{"compound": "Ca4ClF7", "space_group": "Pm, #6", "method": "r²SCAN", "remark": "doubtful: the cell and its end members may not have kept one structure", "mixing energy relative to CaF2 and CaCl2 in the Pnma structure [meV/atom]": 68.60}